{"compound": "Si(001)-2x1:Cl", "system": "reaction SiH3(g) + Cl* → SiH3Cl(g) (abstraction by a radical) at a surface Si atom, 2.36 nm² cell", "method": "transition-state theory on HSE06-D3(BJ)//r2SCAN+rVV10 with a CCSD(T) cluster correction", "remark": "r2SCAN+rVV10 missed its lab check on barriers; a barrierless path may exist", "log₁₀ of the rate of crossing the barrier from the gas, per free site, in s⁻¹, at p = 1 Torr and T = 400 °C": 2.0, "log₁₀ of the rate of crossing the barrier from the gas, per free site, in s⁻¹, at p = 1 Torr and T = 600 °C": 2.5, "log₁₀ of the rate of crossing the barrier from the gas, per free site, in s⁻¹, at p = 1 Torr and T = 800 °C": 2.8, "log₁₀ of the rate of crossing the barrier from the gas, per free site, in s⁻¹, at p = 1 Torr and T = 1000 °C": 3.1}
{"compound": "α-cristobalite SiO₂(101) with 4.9 single Si-OH groups per nm²", "system": "reaction O-H* + SiHCl3 → O-SiHCl2* + HCl (first ligand exchange), 1.63 nm² cell", "method": "transition-state theory on r2SCAN+rVV10", "remark": "this method missed its lab check on barriers", "log₁₀ of the rate of crossing the barrier from the gas, per free site, in s⁻¹, at p = 1 Torr and T = 100 °C": -4.5, "log₁₀ of the rate of crossing the barrier from the gas, per free site, in s⁻¹, at p = 1 Torr and T = 200 °C": -3.4, "log₁₀ of the rate of crossing the barrier from the gas, per free site, in s⁻¹, at p = 1 Torr and T = 300 °C": -2.7, "log₁₀ of the rate of crossing the barrier from the gas, per free site, in s⁻¹, at p = 1 Torr and T = 400 °C": -2.2, "log10 k_ads→TS (k in s⁻¹) at 100 °C": 1.7, "log10 k_ads→TS (k in s⁻¹) at 200 °C": 3.7}
{"compound": "Ge(110) surface with each topmost Ge atom bonded to one H atom", "system": "etch step (*Ge)(*GeH)2GeH + H2(g) → (*Ge)(*GeH)GeH2 + *GeH2 (H2 breaking the Ge-Ge chain bond), 1.36 nm² cell", "method": "transition-state theory on HSE06-D3(BJ)//r2SCAN+rVV10 with a ωB97M-V cluster correction", "remark": "r2SCAN+rVV10 missed its lab check on barriers", "base-10 logarithm of the reaction rate in s⁻¹ per unoccupied site, starting from the gaseous reactant at 1 Torr and 25 °C": -45.1, "base-10 logarithm of the reaction rate in s⁻¹ per unoccupied site, starting from the gaseous reactant at 1 Torr and 250 °C": -23.5, "base-10 logarithm of the reaction rate in s⁻¹ per unoccupied site, starting from the gaseous reactant at 1 Torr and 600 °C": -12.0}
{"compound": "Si(001)-(2×1):H surface, apart from the reacting sites", "system": "reaction SiH2Cl2(g) → SiH2Cl* + Cl* (dissociative adsorption) at the two atoms of one dimer (bare Ge and bare Ge), 2.36 nm² cell", "method": "transition-state theory on r2SCAN+rVV10", "remark": "this method missed its lab check on barriers", "log₁₀ of the rate of crossing the barrier from the gas, per free site, in s⁻¹, at p = 1 Torr and T = 400 °C": 1.6, "log₁₀ of the rate of crossing the barrier from the gas, per free site, in s⁻¹, at p = 1 Torr and T = 600 °C": 1.6, "log₁₀ of the rate of crossing the barrier from the gas, per free site, in s⁻¹, at p = 1 Torr and T = 800 °C": 1.7, "log₁₀ of the rate of crossing the barrier from the gas, per free site, in s⁻¹, at p = 1 Torr and T = 1000 °C": 1.7, "log10 k_ads→TS (k in s⁻¹) at 400 °C": 9.7, "log10 k_ads→TS (k in s⁻¹) at 600 °C": 10.2}
{"compound": "β-Si₃N₄(0001) with surface group densities of 6.0 nm⁻² for NH₂ and 6.0 nm⁻² for NH", "system": "etch step (*N)2(*NH)SiBr + HF(g) → (*N)2(*NH)SiF + HBr(g) (HF replacing Br), 1.50 nm² cell", "method": "transition-state theory on rev-vdW-DF2//r2SCAN+rVV10", "remark": "r2SCAN+rVV10 missed its lab check on barriers", "base-10 logarithm of the reaction rate in s⁻¹ per unoccupied site, starting from the gaseous reactant at 1 Torr and 250 °C": -3.7, "base-10 logarithm of the reaction rate in s⁻¹ per unoccupied site, starting from the gaseous reactant at 1 Torr and 600 °C": -0.8, "log10 of the elementary-step rate constant in s⁻¹ from the adsorbed state at T = 25 °C": -10.3, "log10 of the elementary-step rate constant in s⁻¹ from the adsorbed state at T = 250 °C": 0.0, "log10 of the elementary-step rate constant in s⁻¹ from the adsorbed state at T = 600 °C": 5.5}
{"compound": "otherwise H-covered 4H-SiC(0001) with bilayer steps", "system": "reaction N2(g) → N2* (addition to dangling bonds; one N atom bonds to each site) at two neighbouring atoms of a step's edge (bare C and bare C), 2.62 nm² cell", "method": "transition-state theory on rev-vdW-DF2//r2SCAN+rVV10", "remark": "r2SCAN+rVV10 missed its lab check on barriers; a spin crossing wasn't calculated; its electronic state is in doubt", "log₁₀ of the rate of crossing the barrier from the gas, per free site, in s⁻¹, at p = 1 Torr and T = 1100 °C": 0.4, "log₁₀ of the rate of crossing the barrier from the gas, per free site, in s⁻¹, at p = 1 Torr and T = 1350 °C": 1.0, "log₁₀ of the rate of crossing the barrier from the gas, per free site, in s⁻¹, at p = 1 Torr and T = 1600 °C": 1.4}
{"compound": "GaN(10-10) with each surface Ga terminated by one F and each surface N by one H", "system": "etch step *NH + HCl(g) → Cl (on 1 Ga) + *NH-H (HCl splitting its H-Cl bond), 0.99 nm² cell", "method": "transition-state theory on rev-vdW-DF2//r2SCAN+rVV10", "remark": "not checked against measurements", "base-10 logarithm of the reaction rate in s⁻¹ per unoccupied site, starting from the gaseous reactant at 1 Torr and 25 °C": -22.3, "base-10 logarithm of the reaction rate in s⁻¹ per unoccupied site, starting from the gaseous reactant at 1 Torr and 250 °C": -11.8, "base-10 logarithm of the reaction rate in s⁻¹ per unoccupied site, starting from the gaseous reactant at 1 Torr and 600 °C": -6.0, "log10 of the elementary-step rate constant in s⁻¹ from the adsorbed state at T = 25 °C": -19.6, "log10 of the elementary-step rate constant in s⁻¹ from the adsorbed state at T = 250 °C": -6.3, "log10 of the elementary-step rate constant in s⁻¹ from the adsorbed state at T = 600 °C": 0.8}
{"compound": "AlN(10-10), with one NH2 on each top Al and one H on each top N", "system": "reaction N-AlMe2* + N → N-AlMe(CH2)* + NH (hydrogen abstraction by a radical; following N-H* + AlMe3 → N-AlMe2* + CH4; the grafted Al is bonded to one N and one NH2 of the surface), 0.93 nm² cell", "method": "transition-state theory on RPBE//r2SCAN+rVV10", "remark": "not checked against measurements", "base-10 logarithm of the forward reaction rate (s⁻¹ per vacant site) for the gaseous reactant at 1 Torr and 100 °C": -1.5, "base-10 logarithm of the forward reaction rate (s⁻¹ per vacant site) for the gaseous reactant at 1 Torr and 200 °C": -0.1, "base-10 logarithm of the forward reaction rate (s⁻¹ per vacant site) for the gaseous reactant at 1 Torr and 300 °C": 0.8, "base-10 logarithm of the forward reaction rate (s⁻¹ per vacant site) for the gaseous reactant at 1 Torr and 400 °C": 1.5}
{"compound": "H-covered diamond(111)", "system": "reaction H(g) + H* → H2(g) (abstraction by a radical) at a surface C atom, 0.88 nm² cell", "method": "transition-state theory on HSE06-D3(BJ)//r2SCAN+rVV10 with a ωB97M-V cluster correction", "remark": "r2SCAN+rVV10 missed its lab check on barriers", "log₁₀ of the rate of crossing the barrier from the gas, per free site, in s⁻¹, at p = 1 Torr and T = 700 °C": 4.3, "log₁₀ of the rate of crossing the barrier from the gas, per free site, in s⁻¹, at p = 1 Torr and T = 900 °C": 4.6, "log₁₀ of the rate of crossing the barrier from the gas, per free site, in s⁻¹, at p = 1 Torr and T = 1100 °C": 4.7}
{"compound": "fluorinated rutile TiO₂(110) (5.2 terminal F/nm², 5.2 bridging F/nm²)", "system": "etch step *TiF2 + HF(g) → *TiF2-F + H (on 1 O) (HF splitting its H-F bond), at a site where one Ti atom starts bonded to O at 1.86, O at 1.90, O at 1.90, O at 2.02, F at 1.97, F at 1.97 Å, 1.15 nm² cell", "method": "transition-state theory on ωB97M-V//r2SCAN+rVV10", "remark": "not checked against measurements; sensitive to the slab's thickness; the surface is metastable, as it has a lower form", "log10 of the rate per vacant site in s⁻¹ for barrier crossing from the gas phase, 1 Torr and 25 °C": -15.0, "log10 of the rate per vacant site in s⁻¹ for barrier crossing from the gas phase, 1 Torr and 250 °C": -7.7, "log10 of the rate per vacant site in s⁻¹ for barrier crossing from the gas phase, 1 Torr and 600 °C": -3.8, "log10 k_ads→TS (s⁻¹) at 25 °C, adsorbed state as reactant": -9.2, "log10 k_ads→TS (s⁻¹) at 250 °C, adsorbed state as reactant": -0.4}